DFT results

[our DFT code (r2SCAN)] 4H polytype of SiC containing 10^19.1 B dopant atoms/cm³ after growth at 1550 °C in a 10^−1 bar hydrogen ambient with anion share 1 (remark: hydrogen from H2 or its compound with the anion, whichever gives it the lower chemical potential): log₁₀ of the hole density in cm⁻³ = 18.30, log10 of the solubility limit in cm⁻³ = 18.88, supersaturation of the dopant = 0.152 eV
[VASP (PBEsol)] solid solution of 10 mol% MoS2 in WS2, Nb-doped at a level of 10^20.55 cm⁻³, grown under hydrogen (10^−2 bar, 1100 °C, anion share 0.85) and thermally annealed at 500 °C (remark: hydrogen from H2 or its compound with the anion, whichever gives it the lower chemical potential): log₁₀ of the hole density in cm⁻³ = 20.55, log10 of the solubility limit in cm⁻³ = 20.95, supersaturation of the dopant = -0.317 eV
[our DFT code (r2SCAN)] as-grown Ge:Al (Al concentration 10^16.1 cm⁻³, growth at 580 °C): log₁₀ of the hole density in cm⁻³ = 18.15, acceptor binding energy = 0.00709 eV, supersaturation of the dopant = -1.27 eV
[VASP (PBEsol with hybrid band edges)] WS2:Nb (N_Nb = 10^17.4 cm⁻³, T_growth = 650 °C, anion share = 0.3): log₁₀ of the hole density in cm⁻³ = 16.57, log10 of the solubility limit in cm⁻³ = 19.88, supersaturation of the dopant = -0.763 eV
[VASP (PBEsol)] SnS, doped with 10^20 cm⁻³ Na, grown at 700 °C with anion share 1: log₁₀ of the hole density in cm⁻³ = 20.25, log10 of the solubility limit in cm⁻³ = 20.73, supersaturation of the dopant = -0.312 eV
[our DFT code (r2SCAN)] MoSe2, doped with 10^20.55 cm⁻³ Ta, grown at 1100 °C with anion share 0.7: log₁₀ of the hole density in cm⁻³ = 20.55, log10 of the solubility limit in cm⁻³ = 20.98, supersaturation of the dopant = -0.289 eV
[VASP (PBEsol)] Ga-doped (10^20.25 cm⁻³) GeSi with x_Si = 10% and a growth temperature of 900 °C: log₁₀ of the hole density in cm⁻³ = 20.25
[VASP (PBEsol with hybrid band edges)] WSe2:Nb (N_Nb = 10^20.6 cm⁻³, T_growth = 1025 °C, anion share = 0.55): log₁₀ of the hole density in cm⁻³ = 20.60, log10 of the solubility limit in cm⁻³ = 20.80, supersaturation of the dopant = -0.125 eV
[our DFT code (r2SCAN)] silicon containing 10^17.3 Ga atoms/cm³ and 10^16 P atoms/cm³, heat-treated at 600 °C following growth in a 10^−4 bar hydrogen ambient at 1100 °C: log₁₀ of the hole density in cm⁻³ = 17.24, log10 of the solubility limit in cm⁻³ = 20.39, supersaturation of the dopant = -0.964 eV
[VASP (PBEsol)] as-grown Ge:Ga (Ga concentration 10^20.7 cm⁻³, growth at 450 °C): log₁₀ of the hole density in cm⁻³ = 20.70, acceptor binding energy = 0.00790 eV
[VASP (PBEsol with hybrid band edges)] ZnTe, doped with 10^16.05 cm⁻³ P, grown at 575 °C with anion share 1: log₁₀ of the hole density in cm⁻³ = 16.37, acceptor binding energy = 0.0447 eV, supersaturation of the dopant = -0.292 eV
[our DFT code (r2SCAN)] MoTe2 grown in a hydrogen ambient (10^−4 bar, 600 °C, anion share 1) with Ti at a doping level of 10^16.1 cm⁻³ and given a post-growth anneal at 600 °C: log₁₀ of the hole density in cm⁻³ = 16.10, log10 of the solubility limit in cm⁻³ = 18.54, supersaturation of the dopant = -0.455 eV